Simulation summary

rev-vdW-DF2 predicts that CdI2-type FeI2 (under biaxial strain of +2% in the (0001) plane) has a strain component in the direction normal to (0001) of -1.235 %.
GGA-PBEsol predicts that MgGeN2 (R3m) (under biaxial strain of -1.6% in the (0001) plane) has a strain component in the direction normal to (0001) of 0.634 %.
GGA-PBE gives Sn6Mn3Fe3Sc (P6mm) (under biaxial strain of +1.5% in the (0001) plane) a strain component in the direction normal to (0001) of -0.653 %.
GGA-PBEsol gives Sn3ZrS8 (R-3m) (under biaxial strain of +3% in the (0001) plane) a strain component in the direction normal to (0001) of -1.427 %.
GGA-PBEsol predicts that W5Ge3 (P63/mcm) (+2.25% biaxial strain in the (0001) plane) has a strain component in the direction normal to (0001) of -1.652 %.
PBE+D3(BJ) gives ordered W0.25Mo0.75S2 (P-6m2) (under biaxial strain of +2% in the (0001) plane) a strain component in the direction normal to (0001) of -0.660 %.
r²SCAN predicts that 211 MAX phase AlZr2C (under biaxial strain of -2% in the (0001) plane) has a strain component in the direction normal to (0001) of 1.113 %.
GGA-PBE gives Mg2PCl (R3m) (under biaxial strain of +1.2% in the (0001) plane) a strain component in the direction normal to (0001) of -1.336 %.